* Li2AgCd in F-43m, (100) surface, 9.2 Å film: rev-vdW-DF2 theoretical band gap 0.00 eV
* L12 PtPd3: PBE (remark: doubtful) electronic DOS in a window of about ±0.4 eV centered on the Fermi energy 1.609 states/eV per atom
* (100)-oriented ordered CdS0.8Se0.2 surface in Imm2, #44, 6.2 Å thick: PBE theoretical minimum vertical band gap 1.784 eV
* Cd2ZnS2Se in Imm2, (100) surface, 4.1 Å film: PBEsol+D3(BJ) (remark: doubtful: it includes the strain energy of another functional's geometry) surface energy per unit area 0.56 J/m²
* (11-20)-oriented SnCu2Ag surface in P-6m2, #187, 4.1 Å thick: PET-OMAD-S (machine-learned potential) surface energy per unit area 0.99 J/m²
* Sn2HfS6 in C2/m, #12, sheet, 2 layers thick: PBE+D3(BJ) energy of cleavage 0.35 J/m²
* (110)-oriented Cr2Nb2CN surface in P4mm, #99, 4.3 Å thick: PBEsol electronic DOS in a window of about ±0.2 eV centered on the Fermi energy 0.608 states/eV per atom
* B2 cobalt aluminide, neutral O interstitial (O_{i}), simulation box of 32 atoms: PBE largest displacement of a host atom 0.409 Å
* In2Sr, (10-10) film, roughly 9 Å in thickness, outermost In sites occupied by Hg: PBEsol average nearest-neighbor distance ⟨d_NN⟩ 3.148 Å, thickness d from the bottommost to the topmost atom 7.472 Å, nearest-neighbour separation between a substitutional atom and the host film 3.090 Å
* TaTiO4 in Pmma, #51: PBE (remark: doubtful: it includes the strain energy of another functional's geometry) heat of formation -2.82 eV/atom
* (100)-oriented NiHfSi2 surface in Pmn21, #31, 7.7 Å thick: PBE electronic DOS in a window of about ±0.2 eV centered on the Fermi energy 0.408 states/eV per atom
* PbSrBa2F4Cl2I2 in Pm, #6: SevenNet-l3i5+D3(BJ) (machine-learned potential) V/N 25.2 Å3/atom